Simulation summary

With r2SCAN+rVV10, we obtain for cubic rocksalt (B1) AlN with zinc and tungsten substituting 25% and 8.33% of the cations, respectively (fully relaxed Al<sub>32</sub>Zn<sub>12</sub>W<sub>4</sub>N<sub>48</sub> supercell, one special quasi-random structure) an effective coordination number around Al of 5.7, an average bond length of Al of 2.035 angstrom, an effective coordination number around Zn of 5.8, an average bond length of Zn of 2.146 angstrom, an effective coordination number around W of 5.2 and an average bond length of W of 1.990 angstrom. With r2SCAN+rVV10, we obtain for layered hexagonal Al<sub>0.75</sub>Sc<sub>0.25</sub>N doped with 8.33 cat% La, held flat (fully relaxed Al<sub>32</sub>Sc<sub>12</sub>La<sub>4</sub>N<sub>48</sub> supercell, one special quasi-random structure) an effective coordination number around Al of 4.3, an average bond length of Al of 1.972 angstrom, an effective coordination number around La of 4.8, an average bond length of La of 2.343 angstrom, an effective coordination number around Sc of 4.7 and an average bond length of Sc of 2.120 angstrom. With r2SCAN+rVV10, we obtain for Lu-doped wurtzite Al<sub>0.83</sub>Sc<sub>0.17</sub>N with Lu on 12.5% of cation sites (fully relaxed Al<sub>34</sub>Sc<sub>8</sub>Lu<sub>6</sub>N<sub>48</sub> supercell, one special quasi-random structure) an effective coordination number around Al of 4.0, an average bond length of Al of 1.908 angstrom, an effective coordination number around Lu of 4.1, an average bond length of Lu of 2.152 angstrom, an effective coordination number around Sc of 3.9 and an average bond length of Sc of 2.078 angstrom. Calculations on layered h-Al<sub>0.75</sub>Sc<sub>0.25</sub>N (constrained flat) with 12.5 cat.% Be and charge-compensating nitrogen vacancies (4.17% of N sites) (fully relaxed Al<sub>30</sub>Sc<sub>12</sub>Be<sub>6</sub>N<sub>46</sub> supercell, one special quasi-random structure) with r2SCAN+rVV10 yield an effective coordination number around Al of 4.4, an average bond length of Al of 1.947 angstrom, an effective coordination number around Be of 3.4, an average bond length of Be of 1.817 angstrom, an effective coordination number around Sc of 4.8 and an average bond length of Sc of 2.102 angstrom. Calculations on cubic (zinc blende) Al<sub>0.67</sub>Sc<sub>0.33</sub>N with compensating V<sub>cation</sub> and V_N at 2.08% and 2.08% of their respective sublattices (fully relaxed Al<sub>31</sub>Sc<sub>16</sub>N<sub>47</sub> supercell, one special quasi-random structure) with r2SCAN+rVV10 yield an effective coordination number around Al of 3.9, an average bond length of Al of 1.901 angstrom, an effective coordination number around Sc of 3.9, an average bond length of Sc of 2.075 angstrom, an effective coordination number around N of 3.7 and an average bond length of N of 1.942 angstrom. Calculations on layered h-AlN (constrained flat) with 12.5 cat.% Zn and charge-compensating nitrogen vacancies (4.17% of N sites) (fully relaxed Al<sub>42</sub>Zn<sub>6</sub>N<sub>46</sub> supercell, one special quasi-random structure) with r2SCAN+rVV10 yield an effective coordination number around Al of 4.5, an average bond length of Al of 1.940 angstrom, an effective coordination number around Zn of 3.9, an average bond length of Zn of 2.025 angstrom, an effective coordination number around N of 4.6 and an average bond length of N of 1.947 angstrom. With r2SCAN+rVV10, we obtain for wurtzite AlN in which Be replaces 18.8% of the cations and 6.25% of the N sites are left vacant for charge compensation (fully relaxed Al<sub>39</sub>Be<sub>9</sub>N<sub>45</sub> supercell, one special quasi-random structure) an effective coordination number around Al of 3.9, an average bond length of Al of 1.878 angstrom, an effective coordination number around Be of 3.1, an average bond length of Be of 1.709 angstrom, an effective coordination number around N of 3.8 and an average bond length of N of 1.841 angstrom. With r2SCAN+rVV10, we obtain for m-phase HfO<sub>2</sub> (P21/c), Al dopant at 6.25% of cation sites, O vacancies at 1.56% (charge-compensating) and 1.56% (uncompensated) of O sites (fully relaxed Hf<sub>30</sub>Al<sub>2</sub>O<sub>62</sub> supercell, one special quasi-random structure) an effective coordination number around Al of 5.2, an average bond length of Al of 1.925 angstrom, an effective coordination number around Hf of 6.5, an average bond length of Hf of 2.116 angstrom, an effective coordination number around O of 3.3 and an average bond length of O of 2.105 angstrom. Calculations on monoclinic (P21/c) ZrO2 with Al on 12.5% of the cation sites, Ti on 6.25% of the cation sites and compensating vacancies on 3.12% of the O sites (stress-free, one quasi-random Zr26Al4Ti2O62 cell) with r2SCAN+rVV10 yield an effective coordination number around Al of 5.1, an average bond length of Al of 1.896 angstrom, an effective coordination number around Zr of 6.4, an average bond length of Zr of 2.124 angstrom, an effective coordination number around Ti of 4.9 and an average bond length of Ti of 1.925 angstrom. With r2SCAN+rVV10, we obtain for layered hexagonal (held flat) AlN with Mg on 25% of the cation sites and Ta on 12.5% of the cation sites (stress-free, one quasi-random Al30Mg12Ta6N48 cell) an effective coordination number around Al of 4.5, an average bond length of Al of 1.962 angstrom, an effective coordination number around Ta of 4.7, an average bond length of Ta of 2.004 angstrom, an effective coordination number around Mg of 4.8 and an average bond length of Mg of 2.083 angstrom. With r2SCAN+rVV10, we obtain for layered hexagonal Al<sub>0.67</sub>Sc<sub>0.33</sub>N doped with 4.17 cat% Gd, held flat (fully relaxed Al<sub>30</sub>Sc<sub>16</sub>Gd<sub>2</sub>N<sub>48</sub> supercell, one special quasi-random structure) an effective coordination number around Al of 4.4, an average bond length of Al of 1.979 angstrom, an effective coordination number around Sc of 4.8, an average bond length of Sc of 2.118 angstrom, an effective coordination number around Gd of 4.9 and an average bond length of Gd of 2.244 angstrom. Calculations on wurtzite AlN with 8.33% Ca and 8.33% Si on the cation sublattice ((0001) film, -3% biaxial strain, one Al<sub>40</sub>Ca<sub>4</sub>Si<sub>4</sub>N<sub>48</sub> SQS) with r2SCAN+rVV10 yield an effective coordination number around Al of 3.9, an average bond length of Al of 1.865 angstrom, an effective coordination number around Ca of 4.0, an average bond length of Ca of 2.193 angstrom, an effective coordination number around Si of 3.9 and an average bond length of Si of 1.766 angstrom. Calculations on wurtzite Al0.75Sc0.25N with Ti on 8.33% of the cation sites and C on 8.33% of the anion sites (stress-free, one quasi-random Al32Sc12Ti4C4N44 cell) with r2SCAN+rVV10 yield an effective coordination number around Al of 4.0, an average bond length of Al of 1.911 angstrom, an effective coordination number around Ti of 4.0, an average bond length of Ti of 1.956 angstrom, an effective coordination number around Sc of 4.1 and an average bond length of Sc of 2.090 angstrom. With r2SCAN+rVV10, we obtain for cubic rocksalt (B1) AlN with magnesium and tin substituting 4.17% and 4.17% of the cations, respectively (fully relaxed Al<sub>44</sub>Mg<sub>2</sub>Sn<sub>2</sub>N<sub>48</sub> supercell, one special quasi-random structure) an effective coordination number around Al of 5.9, an average bond length of Al of 2.027 angstrom, an effective coordination number around Sn of 6.0, an average bond length of Sn of 2.108 angstrom, an effective coordination number around Mg of 6.0 and an average bond length of Mg of 2.120 angstrom. Calculations on layered hexagonal AlN doped with 8.33 cat% Gd, held flat (ε<sub>xx</sub> = ε<sub>yy</sub> = +2% referred to the wurtzite phase's (0001) plane, one SQS realization, Al<sub>44</sub>Gd<sub>4</sub>N<sub>48</sub>) with r2SCAN+rVV10 yield an effective coordination number around Al of 3.8, an average bond length of Al of 1.877 angstrom, an effective coordination number around Gd of 4.6, an average bond length of Gd of 2.197 angstrom, an effective coordination number around N of 3.6 and an average bond length of N of 1.882 angstrom. With r2SCAN+rVV10, we obtain for the tetragonal (P42/nmc) phase of HfO<sub>2</sub> doped with Al on 6.25% of cation sites, with 1.56% of the O sites vacant for charge compensation (polar-phase (111) in-plane lattice, ε<sub>∥</sub> = 0%, this phase in its lowest-energy epitaxial orientation, single quasirandom Hf<sub>30</sub>Al<sub>2</sub>O<sub>63</sub> supercell) (remark: the tetragonal cell is distorted, and is tetragonal only on average) an effective coordination number around Al of 4.0, an average bond length of Al of 1.797 angstrom, an effective coordination number around Hf of 6.5, an average bond length of Hf of 2.127 angstrom, an effective coordination number around O of 3.1 and an average bond length of O of 2.100 angstrom. With r2SCAN+rVV10, we obtain for antipolar Pbca-ZrO<sub>2</sub> with 6.25% of the host cations replaced by aluminum and 1.56% of the oxygen sites left vacant to compensate (polar-phase (001) in-plane lattice, ε<sub>∥</sub> = -3%, this phase in its lowest-energy epitaxial orientation, single quasirandom Zr<sub>30</sub>Al<sub>2</sub>O<sub>63</sub> supercell) an effective coordination number around Al of 4.9, an average bond length of Al of 1.908 angstrom, an effective coordination number around Zr of 6.7, an average bond length of Zr of 2.137 angstrom, an effective coordination number around O of 3.3 and an average bond length of O of 2.118 angstrom. With r2SCAN+rVV10, we obtain for cation-deficient wurtzite AlN with 2.08% of cation sites vacant to compensate Hf on 6.25% of cation sites ((0001) film, +3% biaxial strain, one Al<sub>44</sub>Hf<sub>3</sub>N<sub>48</sub> SQS) an effective coordination number around Al of 4.0, an average bond length of Al of 1.918 angstrom, an effective coordination number around Hf of 4.2, an average bond length of Hf of 2.071 angstrom, an effective coordination number around N of 3.9 and an average bond length of N of 1.925 angstrom. With r2SCAN+rVV10, we obtain for cubic zinc-blende AlN with 4.17% of the cations substituted by Zn and 2.08% by Ta (fully relaxed Al<sub>45</sub>Zn<sub>2</sub>TaN<sub>48</sub> supercell, one special quasi-random structure) an effective coordination number around Al of 4.0, an average bond length of Al of 1.890 angstrom, an effective coordination number around Ta of 4.0, an average bond length of Ta of 1.937 angstrom, an effective coordination number around Zn of 4.0 and an average bond length of Zn of 2.017 angstrom. With r2SCAN+rVV10, we obtain for wurtzite AlN with 12.5% Be and 12.5% Ge on the cation sublattice (fully relaxed Al<sub>36</sub>Be<sub>6</sub>Ge<sub>6</sub>N<sub>48</sub> supercell, one special quasi-random structure) an effective coordination number around Al of 3.9, an average bond length of Al of 1.882 angstrom, an effective coordination number around Ge of 4.0, an average bond length of Ge of 1.865 angstrom, an effective coordination number around Be of 3.9 and an average bond length of Be of 1.811 angstrom. Calculations on layered hexagonal Al<sub>0.83</sub>Sc<sub>0.17</sub>N doped with 33.3 cat% Ga, held flat (fully relaxed Al<sub>24</sub>Ga<sub>16</sub>Sc<sub>8</sub>N<sub>48</sub> supercell, one special quasi-random structure) with r2SCAN+rVV10 yield an effective coordination number around Al of 4.4, an average bond length of Al of 1.958 angstrom, an effective coordination number around Ga of 4.3, an average bond length of Ga of 1.992 angstrom, an effective coordination number around Sc of 4.8 and an average bond length of Sc of 2.103 angstrom. With r2SCAN+rVV10, we obtain for layered hexagonal AlN doped with 8.33 cat% Lu, held flat (ε<sub>xx</sub> = ε<sub>yy</sub> = 0% referred to the wurtzite phase's (0001) plane, one SQS realization, Al<sub>44</sub>Lu<sub>4</sub>N<sub>48</sub>) an effective coordination number around Al of 3.5, an average bond length of Al of 1.829 angstrom, an effective coordination number around Lu of 4.4, an average bond length of Lu of 2.097 angstrom, an effective coordination number around N of 3.4 and an average bond length of N of 1.837 angstrom. With r2SCAN+rVV10, we obtain for wurtzite AlN with Mg on 16.7% of the cation sites and Hf on 16.7% of the cation sites ((0001) film at -2% biaxial strain, one quasi-random Al32Mg8Hf8N48 cell) an effective coordination number around Al of 3.9, an average bond length of Al of 1.887 angstrom, an effective coordination number around Mg of 3.9, an average bond length of Mg of 2.040 angstrom, an effective coordination number around Hf of 3.9 and an average bond length of Hf of 2.027 angstrom. Calculations on layered hexagonal (held flat) AlN with Sc on 50% of the cation sites (clamped to the wurtzite phase's (0001) plane at +1% biaxial strain, one quasi-random Al24Sc24N48 cell) with r2SCAN+rVV10 yield an effective coordination number around Al of 4.1, an average bond length of Al of 1.941 angstrom, an effective coordination number around Sc of 4.7, an average bond length of Sc of 2.099 angstrom, an effective coordination number around N of 4.3 and an average bond length of N of 2.011 angstrom. With r2SCAN+rVV10, we obtain for zinc blende Al0.67Sc0.33N with In on 8.33% of the cation sites (stress-free, one quasi-random Al28Sc16In4N48 cell) an effective coordination number around Al of 4.0, an average bond length of Al of 1.915 angstrom, an effective coordination number around Sc of 4.0, an average bond length of Sc of 2.076 angstrom, an effective coordination number around In of 4.0 and an average bond length of In of 2.133 angstrom. With r2SCAN+rVV10, we obtain for Y-doped wurtzite AlN with Y on 8.33% of cation sites ((0001) film, -3% biaxial strain, one Al<sub>44</sub>Y<sub>4</sub>N<sub>48</sub> SQS) an effective coordination number around Al of 4.0, an average bond length of Al of 1.873 angstrom, an effective coordination number around Y of 4.0, an average bond length of Y of 2.159 angstrom, an effective coordination number around N of 3.8 and an average bond length of N of 1.880 angstrom. Calculations on wurtzite AlN with 4.17% In and 4.17% La on the cation sublattice (fully relaxed Al<sub>44</sub>In<sub>2</sub>La<sub>2</sub>N<sub>48</sub> supercell, one special quasi-random structure) with r2SCAN+rVV10 yield an effective coordination number around Al of 4.0, an average bond length of Al of 1.899 angstrom, an effective coordination number around In of 4.0, an average bond length of In of 2.115 angstrom, an effective coordination number around La of 4.1 and an average bond length of La of 2.299 angstrom. With r2SCAN+rVV10, we obtain for non-polar orthorhombic (Pbcn) HfO2 with Al on 6.25% of the cation sites and F on 3.12% of the anion sites (stress-free, one quasi-random Hf30Al2O62F2 cell) an effective coordination number around Al of 5.7, an average bond length of Al of 1.927 angstrom, an effective coordination number around Hf of 5.8, an average bond length of Hf of 2.077 angstrom, an effective coordination number around O of 2.9 and an average bond length of O of 2.063 angstrom. With r2SCAN+rVV10, we obtain for AlN in the flat-layer P6_3/mmc-type hexagonal structure (planarity imposed), with Mg on 4.17% and Ti on 4.17% of cation sites (fully relaxed Al<sub>44</sub>Mg<sub>2</sub>Ti<sub>2</sub>N<sub>48</sub> supercell, one special quasi-random structure) an effective coordination number around Al of 4.7, an average bond length of Al of 1.948 angstrom, an effective coordination number around Mg of 4.9, an average bond length of Mg of 2.064 angstrom, an effective coordination number around Ti of 4.8 and an average bond length of Ti of 1.979 angstrom. With r2SCAN+rVV10, we obtain for layered hexagonal (held flat) AlN with Er on 8.33% of the cation sites (stress-free, one quasi-random Al44Er4N48 cell) an effective coordination number around Al of 4.5, an average bond length of Al of 1.954 angstrom, an effective coordination number around Er of 4.9, an average bond length of Er of 2.192 angstrom, an effective coordination number around N of 4.4 and an average bond length of N of 1.964 angstrom. Calculations on layered hexagonal AlN doped with 16.7 cat% Y, held flat (ε<sub>xx</sub> = ε<sub>yy</sub> = +1% referred to the wurtzite phase's (0001) plane, one SQS realization, Al<sub>40</sub>Y<sub>8</sub>N<sub>48</sub>) with r2SCAN+rVV10 yield an effective coordination number around Al of 3.5, an average bond length of Al of 1.861 angstrom, an effective coordination number around Y of 4.5, an average bond length of Y of 2.178 angstrom, an effective coordination number around N of 3.3 and an average bond length of N of 1.879 angstrom. With r2SCAN+rVV10, we obtain for layered hexagonal AlN doped with 8.33 cat% B, held flat (ε<sub>xx</sub> = ε<sub>yy</sub> = +1% referred to the wurtzite phase's (0001) plane, one SQS realization, Al<sub>44</sub>B<sub>4</sub>N<sub>48</sub>) an effective coordination number around Al of 3.6, an average bond length of Al of 1.842 angstrom, an effective coordination number around B of 3.0, an average bond length of B of 1.502 angstrom, an effective coordination number around N of 3.1 and an average bond length of N of 1.768 angstrom.